Computed values

DFT-PBEsol run on AlB2N3 (space group I-4m2) finished: volume = 7.3 Å³/atom
PET-OMAD-S (machine-learned potential) run on Hf3S8Zr (space group I-42m) finished: formation energy = -1.38 eV/atom